Computed values

At the rev-vdW-DF2 level, MgRhZn [Amm2] (remark: doubtful: it includes the strain energy of another functional's geometry) shows an E_f of -0.4 eV atom⁻¹.

At the hybrid DFT (HSE06) level, Eu3InO [Pm-3m] shows an E_f of -1.4 eV atom⁻¹.

According to rev-vdW-DF2, ScHf2Zr2 [C2/m] has an E_f of 0.0 eV atom⁻¹.

According to DFT-PBEsol, Sr2Zn2BiSbF2 [P4mm] has an E_f of -1.7 eV atom⁻¹.

According to r2SCAN+D4, InBiSb2O6 [Pc] (remark: doubtful: it includes the strain energy of another functional's geometry) has an E_f of -1.4 eV atom⁻¹.

According to rMS-RPBEl, Hf3ZrCN3 [Pm-3m] (remark: doubtful: it includes the strain energy of another functional's geometry) has an E_f of -1.5 eV atom⁻¹.

According to DFT (LDA), scheelite-type barium tungstate has an E_f of -3.0 eV atom⁻¹. Experimentally, it has a formation enthalpy of -402 kcal/mol (298 K).

At the hybrid DFT (HSE06) level, W2Ni [I4/mcm] shows an E_f of 0.2 eV atom⁻¹.

According to r2SCAN+rVV10, calcium pyroantimonate [P-1] has an E_f of -2.2 eV atom⁻¹.

According to PET-OMAD-S (machine-learned potential), SrPdAs [P6_3/mmc] has an E_f of -1.0 eV atom⁻¹.

According to r2SCAN+rVV10, Ga6P2As3Sb [Pmm2] has an E_f of -0.4 eV atom⁻¹.

At the mBEEF level, TiW2CN2 [P3m1] (remark: doubtful: it includes the strain energy of another functional's geometry) shows an E_f of -0.5 eV atom⁻¹.